DFT results

We ran DFT (r2SCAN) on monoclinic FeS₄Zr₂ (Cm) and found that its calculated E_g^dir is 0.43 eV.

We ran hybrid DFT (HSE06) on orthorhombic CdCs₂O₇P₂ (Pnma) and found that its calculated E_g^dir is 5.32 eV and its calculated electronic band gap E_g with SOC included is 5.32 eV.

When Mg4SiTe6 (Cc) is calculated with r2SCAN+rVV10, the calculated E_g^dir is 1.04 eV and the calculated electronic band gap E_g with SOC included is 0.97 eV.

We ran hybrid DFT (HSE06) on cubic MnO₆Ra₂Th (Fm3̄m) and found that its calculated E_g^dir is 3.84 eV and its calculated electronic band gap E_g with SOC included is 3.58 eV.

We ran hybrid DFT (HSE06) on orthorhombic CsGaH₂ (Pnma) and found that its calculated E_g^dir is 1.95 eV and its calculated electronic band gap E_g with SOC included is 1.95 eV.

When orthorhombic Be₃Rb₂Se₄ (Ibam) is calculated with hybrid DFT (HSE06), the calculated E_g^dir is 3.90 eV, the calculated electronic band gap E_g with SOC included is 3.75 eV and the calculated E_g^dir (with SOC) is 3.81 eV.

When rhombohedral Br₁₂PSc₇ (R3̄) is calculated with hybrid DFT (HSE06), the calculated E_g^dir is 0.30 eV, the calculated electronic band gap E_g with SOC included is 0.30 eV and the calculated E_g^dir (with SOC) is 0.30 eV.

When monoclinic Ge₇N₁₀Sr (Pc) is calculated with hybrid DFT (HSE06), the calculated E_g^dir is 3.84 eV and the calculated electronic band gap E_g with SOC included is 3.72 eV.

When Ge3As2P (C2/m) is calculated with hybrid DFT (HSE06), the calculated E_g^dir is 1.16 eV and the calculated electronic band gap E_g with SOC included is 1.15 eV.

When monoclinic LiNa₃O₆Tc₂ (C2/m) is calculated with hybrid DFT (HSE06), the calculated E_g^dir is 3.60 eV.

We ran r2SCAN+U+rVV10 on monoclinic Cl₆FeGa (Cm) and found that its calculated E_g^dir is 2.52 eV.

We ran DFT (r2SCAN) on Cd2PdF8 (C2/m) and found that its calculated E_g^dir is 2.48 eV.